Computed values

* cubic K2TeCl6 in Fm-3m: the Bethe-Salpeter equation for an X-ray absorption spectrum (on r2SCAN's bands) σ_abs at the first Cl K-edge XAS peak (BSE) 0.21 Mb
* orthorhombic Cl in Cmce: the Bethe-Salpeter equation for an X-ray absorption spectrum (on r2SCAN's bands) σ_abs at the first Cl K-edge XAS peak (BSE) 0.47 Mb
* tetragonal Bi2ClLuO4 in P4/mmm: the Bethe-Salpeter equation for an X-ray absorption spectrum (on r2SCAN's bands) σ_abs at the first Cl K-edge XAS peak (BSE) 0.23 Mb